Computed values

* GaAlBi2 [I-42d], (110) surface, 6.7 Å film: HSE12 E_vac − E_VBM 4.63 eV
* AcAsOZn [#129], (1 0 0) surface, 4.1 Å thick film: PBEsol E_vac − E_VBM 4.18 eV
* GeMgSr [#62], (0 0 1) surface, 8.5 Å thick film: r2SCAN+D3(BJ) E_vac − E_VBM 2.35 eV
* P5Sb [#11], (0 0 1) surface, 5.4 Å thick film: SG4 E_vac − E_VBM 4.87 eV
* Al2As5BIn2 [#160], (11-20) surface, 8.0 Å thick film: r²SCAN E_vac − E_VBM 5.23 eV
* HgSTe4Zn4 [#160], (11-20) surface, 4.3 Å thick film: EV93 E_vac − E_VBM 5.13 eV
* Mg3BN3 (magnesium boronitride) [#176], (0001) surface, 4.5 Å thick film: PBEsol+D3(BJ) E_vac − E_VBM 4.80 eV
* BaSiSnSrZn2 [#156], (11-20) surface, 8.9 Å thick film: r2SCAN+SOC E_vac − E_VBM 3.41 eV
* Fr2RbSb [#194], (0001) surface, 6.0 Å thick film: r²SCAN E_vac − E_VBM 1.89 eV
* CuScSrTe3 [#11], (0 1 0) surface, 10.5 Å thick film: r²SCAN E_vac − E_VBM 4.76 eV
* CdSn7O8 [Pmm2], sheet, 2 layers: rVV10 (remark: doubtful) E_vac − E_VBM 4.83 eV
* HgMg2S4Zn [#156], (11-20) surface, 9.9 Å thick film: SG4 E_vac − E_VBM 5.69 eV
* rhombohedral sodium azide, (10-10) surface, 6.3 Å thick film: PBEsol E_vac − E_VBM 5.17 eV
* As2BK3 [#15], (1 1 0) surface, 12.6 Å thick film: PBEsol E_vac − E_VBM 2.90 eV
* Cd2Cl6Mg, V_Cl× (next to 1 Cd and 2 Mg) in a sheet, cell size N_atoms = 27: MS1 (remark: doubtful) E_vac − E_VBM 5.20 eV
* CdPb2S2Se [#1], (0 1 0) surface, 8.4 Å thick film: r²SCAN E_vac − E_VBM 5.09 eV
* anticotunnite lithia, (0 0 1) surface, 5.8 Å thick film: WC E_vac − E_VBM 3.60 eV
* CeSe3Yb [#63], (1 1 0) surface, 3.8 Å thick film: r²SCAN (remark: 4f levels left out) E_vac − E_VBM 5.86 eV
* ZnMoF6, Fe substituting for Mo in a sheet, 1 in 4: HISS E_vac − E_VBM 8.47 eV
* Ba4BrSbTe2 [#139], (1 0 0) surface, 10.3 Å thick film: rev-vdW-DF2 E_vac − E_VBM 3.39 eV
* AlB2P2As [I-4m2], (100) surface, 6.9 Å film: HSE06 E_vac − E_VBM 5.01 eV
* Cl4Cu2KTl [#23], (0 1 0) surface, 14.7 Å thick film: HSE06 E_vac − E_VBM 6.84 eV
* BaGaLiP2 [#12], (1 0 0) surface, 10.8 Å thick film: GAM E_vac − E_VBM 3.29 eV
* MoN3Y [#15], (0 0 1) surface, 8.6 Å thick film: HISS+SOC E_vac − E_VBM 6.65 eV
* InSbSe3 [Cmc21], sheet, 2 layers: HISS E_vac − E_VBM 5.61 eV
* Y2Cu2O5 [C2/m], (010) surface, 5.8 Å film: HSE06 (remark: doubtful: this k-mesh is coarse for a metal) E_vac − E_VBM 4.53 eV
* CdCsInP2 [#12], (1 0 0) surface, 6.8 Å thick film: sX-LDA E_vac − E_VBM 3.81 eV
* Ge2InKO6 [#15], (0 0 1) surface, 10.9 Å thick film: r²SCAN E_vac − E_VBM 6.17 eV
* PRuS [#14], (1 0 0) surface, 10.7 Å thick film: PBEsol E_vac − E_VBM 5.24 eV
* AgMgRbTe2 [#119], (1 0 0) surface, 11.2 Å thick film: SOGGA E_vac − E_VBM 3.77 eV
* Cd2Se3Zn, thin film exposing the (110) face, t_film ≈ 8 Å, surface ∥ parent {21-30}_hex, Te replacing the outermost Se: vdW-DF2 E_vac − E_VBM 5.92 eV
* LuBiO3 [R3c], (11-20) surface, 5.9 Å film: PBEsol E_vac − E_VBM 5.26 eV